DFT results

compound, system, method, remark, result
5-atom Al cluster on bare β-Si3N4(0001), "lowest-lying isomer found, unreacted with the support", r2SCAN+rVV10, "this method missed its lab check; the program warned about an electronic state; the surface is metastable, as it has a lower form", "−E_form per atom of the adsorbed cluster, relative to isolated adatoms (positive = stable) -0.68 eV; reaction energy for cluster(N) → cluster(N−1) + isolated adatom, all adsorbed -0.72 eV"
Tl-doped Σ7 (321)[-111] symmetric tilt grain boundary in fcc Au, one impurity atom per 0.95 nm², r²SCAN, not checked against measurements, "ΔE_seg,FS from substitutional bulk Au, solute in as-cleaved position, negative if bound -1.29 eV"
"a single Ta adatom on Si(100)-(2×1), with one H on each dimer atom", including any reaction with the surface, r2SCAN+rVV10, "this method missed its lab check; it reacts with the surface, and a lower structure may well be missing", binding energy relative to the free atom (positive = bound) 4.92 eV
"InGaZnO4 (amorphous, low density, 4.75 g/cm³)", "O atom (of a hydroxyl; neighbours Zn at 2.21 Å (which has 4 O), In at 2.26 Å (6 O), In at 2.43 Å (6 O); H at 0.973 Å; 0.97 Å from the defect) at interstitial H (charge +1; as a hydroxyl; nearest metals Zn at 2.6 Å, In at 2.6 Å, In at 2.7 Å, Ga at 3.3 Å and Ga at 3.6 Å)", r2SCAN with a full core hole, such values missed their lab check; a learned potential made the glass; includes a lasting rearrangement of the glass, change in oxygen K-edge X-ray absorption onset energy from that of the same atom without the defect 2.60 eV; O K-edge absorption centroid shift relative to the same atom without the defect 0.61 eV